Computed values

With DFT-HSE06, we obtain for H added to a Ga vacancy near the interface of amorphous Al2O3 on amorphous InGa3Zn2O8 (at a depth of 2.2 Å in amorphous InGa3Zn2O8 from interface 1) (remark: one site in one model; includes a wider rearrangement of the stack; the defect moves or rebonds away from this site; not checked against measurements) an Eb(H) at constant q = -1 (vs. free H atom, Eb > 0 means bound) of 3.86 eV.
With CCSD(T)//ωB97X-D3(BJ), we obtain for the gas-phase electron-impact dissociative ionization IrO2Cl + e⁻ → O⁺ + IrOCl + 2e⁻ (remark: not checked against measurements; some of this molecule's thresholds have a large triples correction; spin-contaminated) a thermochemical onset at 0 K of 18.34 eV.
With PBE0-D3(BJ)//ωB97X-D3(BJ), we obtain for the gas-phase dissociative ionization e⁻ + ZrF4(NMe3) → ZrF4⁺ + NMe3 + 2 e⁻ (remark: not checked against measurements) a thermochemical onset at 0 K of 14.73 eV.
With ωB97M-V//ωB97X-D3(BJ), we obtain for gaseous LuBr3 (name: lutetium tribromide) a contribution of bromine 4p atomic orbitals to the molecular orbital that loses an electron on vertical ionization of 99 % and an RMS radius of the orbital vacated by vertical ionization of 2.8 Å.
Calculations on wurtzite AlN containing 16.7 at.% lutetium relative to total cations ((0001) growth plane, +3% biaxial strain, one quasi-random Al40Lu8N48 simulation cell, free of domain walls) with DFT (LDA) (remark: not checked against measurements) yield an elastic stiffness coefficient c11 (Voigt notation) of 295 GPa, an elastic stiffness coefficient c12 (Voigt notation) of 118 GPa, an elastic stiffness coefficient c13 (Voigt notation) of 121 GPa, an elastic stiffness coefficient c33 (Voigt notation) of 210 GPa and an elastic stiffness coefficient c44 (Voigt notation) of 115 GPa.
Calculations on the gas-phase reaction BH2OH → BHOH + H with CCSD(T)//PBE0-D3(BJ) (remark: not checked against measurements) yield a 298 K enthalpy of reaction of 434.9 kJ/mol.
Calculations on a C atom (bonded to 3 H and S) of intact adsorbed MeSH on bare Mo(110) (coverage 0.89 per nm²) with r²SCAN ΔSCF on r²SCAN+rVV10 geometries (remark: not checked against measurements; at best metastable, as a reacted form is lower) yield a core-level C 1s binding-energy shift (relative to C bonded to 3 H and S in gaseous MeSH, after adding the adsorbate-free surface's work function) of -1.88 eV, an initial-state part of the C 1s shift (relative to C bonded to 3 H and S in gaseous MeSH, after adding the adsorbate-free surface's work function) of 1.17 eV and a final-state (screening) part of the C 1s shift (relative to C bonded to 3 H and S in gaseous MeSH, after adding the adsorbate-free surface's work function) of -3.05 eV.
In the lab, GeO2 (P42/mnm) shows a = 4.39, c = 2.86 Å (rutile). Calculations on rutile GeO2 with DFT-PBEsol yield a lattice parameter a of 4.449 Å and a lattice constant c of 2.909 Å.
Calculations on the aqueous equilibrium [Fe(H2O)6]³⁺ + C2H3O3⁻ ⇌ [Fe(C2H3O3)(H2O)4]²⁺ + 2 H2O (ligand, in any protonation state: glycolate) with ωB97M-V/SMD//B3LYP-D4 with 12 explicit outer waters (remark: this method missed its lab check; the method's mean absolute error on like measurements is 1.8 log units) yield a log10 of the association constant at 25 °C of 4.9 and a standard reaction Gibbs energy at 25 °C of -28.0 kJ/mol.
Calculations on AlN (10-10) surface, bare before adsorption, with 19.4 × 10¹⁴ H atoms/cm² adsorbed (0.93 nm² surface cell) with r²SCAN+rVV10 (remark: a rebuilt layer, which a real surface needn't reach) yield a pre-modification mean Bader charge, lifted surface N bonded to 2 added H of -2.42 e, an average Bader atomic charge after the modification, for lifted surface N bonded to 2 of the added H of -1.51 e, a mean d(N–Al) of intact back bonds before modification (lifted surface N bearing 2 added H) of 1.760 Å and an average length of the intact N–Al back bonds after surface modification (lifted surface N bonded to 2 added H) of 1.874 Å.
With DFT-PBEsol, we obtain for the Σ5 (430)/(100)[001] asymmetric tilt grain boundary in fluorite CoSi2 (remark: not checked against measurements; may include another fault beside the boundary; a lower structure may exist) an interfacial energy of the grain boundary of 0.952 J/m2.
Calculations on Cl_C in 4H-SiC in P6_3mc, #186 (4H structure, charge state +3, at the carbon site coordinated by 4 silicon atoms at 1.89 Å) with DFT-r2SCAN (remark: such values missed their lab check) yield a carbon 1s initial-state chemical shift in binding energy, referenced to the perfect lattice and averaged over the 7 atoms in the lower-valued of 2 distinct sets lying 3.1 Å from the centre of the defect of 1.36 eV, a mean C 1s BE shift vs. defect-free bulk in the initial-state approximation (2 atoms 3.1 Å from the defect centre, higher-valued of 2 groups at this distance) of 1.39 eV and a mean initial-state C 1s binding energy shift of 3 atoms at 3.2 Å from the defect centre, relative to the pristine crystal of 1.39 eV.
With DFT-PBEsol, we obtain for Mo at a Σ = 13 (31-40)[0001] symmetric tilt GB in hexagonal close-packed Ru (Γ = 1/0.83 atoms/nm²) (remark: only its sign in r2SCAN was checked against measurements) a Rice-Wang embrittlement energy per solute atom, signed negative for embrittlers and positive for cohesion enhancers, solute at its lowest-energy site on either fracture surface of 0.07 eV.
Calculations on the gas-phase dissociative ionization e⁻ + SiH(NMe2)3 → SiH(NMe2)2⁺ + NMe2 + 2 e⁻ with ωB97M-V//ωB97X-D3(BJ) (remark: not checked against measurements) yield a thermochemical onset at 0 K of 9.52 eV.
Calculations on the gas-phase dissociative ionization e⁻ + RuO2(OH)2 → RuO2(OH) + OH⁺ + 2 e⁻ with ωB97M-V//ωB97X-D3(BJ) (remark: not checked against measurements) yield a thermochemical onset at 0 K of 15.68 eV.
Calculations on a free-standing 0.77 nm thick (100) film of Ir in Fm-3m (4 atomic layers, with 6.7 O atoms/nm² adsorbed in an ordered layer on the top face) with DFT-r2SCAN yield a z(O) − z(highest film atom) of 1.29 Å and a smallest O adatom–Ir nearest-neighbour separation of 1.92 Å.